DFT results

initially bare Ag(111), after adsorbing 20.8 O per nm², reaction H2O(g) → O(surface) + H2(g), 0.86 nm² cell / r2SCAN+rVV10 (remark: this method missed its lab check; a rebuilt layer, which a real surface needn't reach; the slab may be too thin) / average reaction energy from zero to this coverage 2.00 eV
w-AlN, Ca-H pair (Ca$_\text{Al}$–H$_\text{i}$), q = 0 / r2SCAN meta-GGA / N Bader charge (one atom, 0.6 Å from the defect center) -2.04 e / ⟨q$_{Bader}$⟩ over 3 Al atoms at 2.1 Å from the defect centre 2.39 e / N Bader charge (one atom, 3.0 Å from the defect center) -2.40 e / mean Bader charge on the 2 N atoms in the lower-valued of 2 groups at 3.2 Å from the defect centre -2.40 e / average Bader charge of 3 N atoms 3.2 Å from the defect center (higher-valued of 2 types at that distance) -2.31 e / ⟨q$_{Bader}$⟩ over 2 N atoms at 3.3 Å from the defect centre -2.39 e
hexagonal NbSi$_2$ [P6$_2$22], migration of the Ge interstitial / RPBE on r2SCAN geometries (remark: not checked against measurements) / migration barrier E$_m$ (∥ [001]) 0.81 eV / E$_m$ (3D) 1.16 eV / solution energy at the highest saddle point, relative to bulk Ge 4.45 eV / E$_{int}$ − E$_{min}$, with E$_{int}$ for the true interstitial and E$_{min}$ for the lowest-energy form, on a host site 0.46 eV / direct interstitial hopping barrier (no intermediate substitutional configuration) 1.47 eV
alpha-Al2O3 [R-3c], Mg on Al's site next to interstitial H, net spin 2 μB at charge +2 and 1 μB at charge +1 / r2SCAN meta-GGA (remark: it has rearranged away from the named sites; one charge is never the lowest (negative U); one charge would lose its carrier to a band; from an extrapolated curve; such barriers missed their lab check, and real ones can be far lower) / ΔE$_b$ for h⁺ capture (Marcus), initial charge state +1 0.26 eV
an O vacancy with added NH near the interface of amorphous HfO2 on monolayer WS2, 1.1 Å into the amorphous HfO2 from interface 1 / HSE06+D3(BJ) (remark: one site in one model; the defect moves or rebonds away from this site; a lower structure may be missing; not checked against measurements) / binding energy (positive if bound) relative to a free NH radical (Fermi level at mid-gap of monolayer WS2) 2.75 eV / binding energy (positive if bound) relative to a free NH radical (Fermi level at the CBM of monolayer WS2) 4.82 eV
an O vacancy near the interface of amorphous SiO2 on monolayer MoS2, 5.1 Å into the amorphous SiO2 from interface 1, at a site bonded to 2 Si / HISS (remark: one site in one model; one charge is only metastable; the same calculation in HSE06 missed its lab check) / CTL (+1/0) referenced to the VBM of single-layer MoS$_2$ -0.39 eV
wurtzite ZnO [P6$_3$mc], vanadium-for-Zn substitution, charge +1, spin 1, about C3v symmetry, nucleus: O with 1 V at 1.92 Å and 3 Zn at 2.02 Å, 1.92 Å from the atom with the most spin / r2SCAN on HSE06 geometries (remark: in a test radical the isotropic part was over 25% off the all-electron value) / a$_{iso}$(¹⁷O) -0.34 MHz / anisotropic ¹⁷O hyperfine coupling constant b (A∥ = a + 2b) 2.03 MHz
polar Pca2₁ Hf$_{0.25}$Zr$_{0.75}$O$_2$ containing La on 6.25% of cation sites together with compensating O-site vacancies on 1.56% of O sites, 0 GPa, Zr$_{23}$Hf$_7$La$_2$O$_{63}$ quasirandom supercell, single configuration / HSE06 hybrid DFT / tr(ε^S)/3 (static, relative) 25.1 / ε$_a$ at fixed strain (static, long axis) 21.8 / ε$_{22}$(0), electronic plus ionic, at fixed strain 26.1 / static relative permittivity ε$_r$ along the polar c-axis at constant strain 27.2